Calculations on a surface Hf atom (bonded to 4 O, and to N of the adsorbate; 0.8 Å below the adsorbate-free surface's top heavy atom) beside intact adsorbed HfCp(NMe2)3 on bare, unpassivated (001) surface of the monoclinic polymorph of HfO2 (coverage 0.95 per nm²) with r2SCAN ΔSCF on r2SCAN+rVV10 geometries (remark: its lab check passed, but had no case like this; the surface is metastable, as it has a lower form; partly dissociated, with a bond stretched by over 18%; a bond of the surface opens; less sure, as electrons probably drifted into a level that the hole pulls down; less sure for a transition metal in a compound) yield a core-level Hf 4f7/2 binding-energy shift (relative to the substrate's own line) of -0.14 eV and a final-state (screening) part of the Hf 4f7/2 shift (relative to the substrate's own line) of 0.04 eV.